Simulation summary

crystal & case & functional & remark & impurity segregation energy at the preferred site with respect to an interstitial position in bulk W (negative = exothermic) [eV] \\
\hline
N atom at the Σ3 twist boundary on the (110) plane of bcc W & areal solute density 1/0.85 nm⁻² & r²SCAN & this method missed its lab check & -1.71 \\